First-principles data

According to DFT (r2SCAN), Mn3Ir on top of a-HfO2 (remark: a learned potential made the glass) has a work function Φ of the detached electrode of 4.405 eV and a work of separation with slabs frozen at the interface geometry of 2.542 J/m^2.
At the DFT (r2SCAN) level, crystalline TaWN2 on top of a-HfSiO4, with 7 interfacial O atoms per nm² (remark: a learned potential made the glass) shows a work function Φ of the detached electrode of 6.140 eV.
At the DFT (r2SCAN) level, crystalline HfNbN2 on top of a-HfSiO4 (remark: a learned potential made the glass) shows a work function Φ of the detached electrode of 4.874 eV and a work of separation with slabs frozen at the interface geometry of 0.814 J/m^2.
At the DFT (r2SCAN) level, crystalline NbTiC2 on top of a-HfSiO4 (remark: a learned potential made the glass) shows a work function Φ of the detached electrode of 3.651 eV and a work of separation with slabs frozen at the interface geometry of 1.066 J/m^2.
At the DFT (r2SCAN) level, largely disordered CaNb on top of a-HfO2 (remark: a learned potential made the glass) shows a work function Φ of the detached electrode of 2.829 eV and a work of separation with slabs frozen at the interface geometry of 3.491 J/m^2.
At the DFT (r2SCAN) level, crystalline Pd3Mo on amorphous Al2O3 with 7 O/nm² between them (remark: a learned potential made the glass) shows a work function Φ of the detached electrode of 5.581 eV and a work of separation with slabs frozen at the interface geometry of 2.281 J/m^2.
According to DFT (r2SCAN), RhZr on top of a-Al2O3 (remark: a learned potential made the glass) has a work function Φ of the detached electrode of 3.347 eV and a work of separation with slabs frozen at the interface geometry of 2.978 J/m^2.
According to DFT (r2SCAN), CrTa on amorphous ZrO2 (remark: a learned potential made the glass) has a work function Φ of the detached electrode of 4.078 eV and a work of separation with slabs frozen at the interface geometry of 3.514 J/m^2.
According to DFT (r2SCAN), Al3Y on top of a-HfO2 (remark: a learned potential made the glass) has a work function Φ of the detached electrode of 3.204 eV and a work of separation with slabs frozen at the interface geometry of 2.110 J/m^2.
According to DFT (r2SCAN), largely disordered LaOs on amorphous HfO2 with 7 O/nm² between them (remark: a learned potential made the glass) has a work function Φ of the detached electrode of 2.995 eV.
At the DFT (r2SCAN) level, RuV on top of a-Al2O3 (remark: a learned potential made the glass) shows a work function Φ of the detached electrode of 4.058 eV and a work of separation with slabs frozen at the interface geometry of 2.257 J/m^2.
According to DFT (r2SCAN), largely disordered Al3Ti on amorphous Al2O3 with 7 O/nm² between them (remark: a learned potential made the glass) has a work function Φ of the detached electrode of 4.368 eV.
At the DFT (r2SCAN) level, BeCo on top of a-ZrO2 (remark: a learned potential made the glass) shows a work function Φ of the detached electrode of 4.265 eV and a work of separation with slabs frozen at the interface geometry of 3.356 J/m^2.
At the DFT (r2SCAN) level, crystalline Re3Ni on top of a-HfSiO4, with 7 interfacial O atoms per nm² (remark: a learned potential made the glass) shows a work function Φ of the detached electrode of 5.755 eV and a work of separation with slabs frozen at the interface geometry of 0.988 J/m^2.
At the DFT (r2SCAN) level, NbSn on top of a-HfSiO4 (remark: a learned potential made the glass) shows a work function Φ of the detached electrode of 4.515 eV and a work of separation with slabs frozen at the interface geometry of 0.274 J/m^2.
According to DFT (r2SCAN), AgCu on top of a-HfO2 (remark: a learned potential made the glass) has a work function Φ of the detached electrode of 4.101 eV and a work of separation with slabs frozen at the interface geometry of 0.766 J/m^2.
At the DFT (r2SCAN) level, crystalline ScTaC2 on top of a-Al2O3, with 2 interfacial O atoms per nm² (remark: a learned potential made the glass) shows a work function Φ of the detached electrode of 4.582 eV and a work of separation with slabs frozen at the interface geometry of 3.281 J/m^2.
According to DFT (r2SCAN), CoTi on top of a-HfSiO4 (remark: a learned potential made the glass) has a work function Φ of the detached electrode of 3.324 eV and a work of separation with slabs frozen at the interface geometry of 2.103 J/m^2.
According to DFT (r2SCAN), largely disordered CuHf on amorphous HfO2 with 2 O/nm² between them (remark: a learned potential made the glass) has a work function Φ of the detached electrode of 3.767 eV and a work of separation with slabs frozen at the interface geometry of 3.682 J/m^2.
According to DFT (r2SCAN), Ni3Ga on top of a-HfO2 (remark: a learned potential made the glass) has a work function Φ of the detached electrode of 4.285 eV and a work of separation with slabs frozen at the interface geometry of 1.593 J/m^2.
At the DFT (r2SCAN) level, largely disordered VZr on top of a-HfO2, with 7 interfacial O atoms per nm² (remark: a learned potential made the glass) shows a work function Φ of the detached electrode of 3.773 eV.
At the DFT (r2SCAN) level, crystalline Hf3YN4 on top of a-HfSiO4, with 7 interfacial O atoms per nm² (remark: a learned potential made the glass) shows a work function Φ of the detached electrode of 3.839 eV.
According to DFT (r2SCAN), crystalline TiAlN2 on amorphous HfSiO4 with 4.5 O/nm² between them (remark: a learned potential made the glass) has a work function Φ of the detached electrode of 5.398 eV.
According to DFT (r2SCAN), AlPt on top of a-Al2O3 (remark: a learned potential made the glass) has a work function Φ of the detached electrode of 4.428 eV and a work of separation with slabs frozen at the interface geometry of 1.779 J/m^2.
According to DFT (r2SCAN), crystalline MoYC2 on top of a-ZrO2 (remark: a learned potential made the glass) has a work function Φ of the detached electrode of 3.571 eV and a work of separation with slabs frozen at the interface geometry of 3.386 J/m^2.
At the DFT (r2SCAN) level, Sr3Ta on top of a-HfO2 (remark: a learned potential made the glass) shows a work function Φ of the detached electrode of 2.642 eV.
At the DFT (r2SCAN) level, Re3Pb on top of a-HfO2 (remark: a learned potential made the glass) shows a work function Φ of the detached electrode of 4.212 eV and a work of separation with slabs frozen at the interface geometry of 0.227 J/m^2.
According to DFT (r2SCAN), Ba3Rh on top of a-HfSiO4 (remark: a learned potential made the glass) has a work function Φ of the detached electrode of 2.261 eV.
According to DFT (r2SCAN), crystalline NbZr on top of a-HfO2, with 4.5 interfacial O atoms per nm² (remark: a learned potential made the glass) has a work function Φ of the detached electrode of 4.201 eV and a work of separation with slabs frozen at the interface geometry of 3.914 J/m^2.
According to DFT (r2SCAN), largely disordered Sc3Cd on top of a-HfO2 (remark: a learned potential made the glass) has a work function Φ of the detached electrode of 3.206 eV and a work of separation with slabs frozen at the interface geometry of 4.409 J/m^2.
At the DFT (r2SCAN) level, crystalline Mo3HfC4 on top of a-ZrO2, with 2 interfacial O atoms per nm² (remark: a learned potential made the glass) shows a work function Φ of the detached electrode of 4.961 eV and a work of separation with slabs frozen at the interface geometry of 3.388 J/m^2.
According to DFT (r2SCAN), crystalline Ta3TiN4 on amorphous Al2O3 with 2 O/nm² between them (remark: a learned potential made the glass) has a work function Φ of the detached electrode of 5.586 eV and a work of separation with slabs frozen at the interface geometry of 1.478 J/m^2.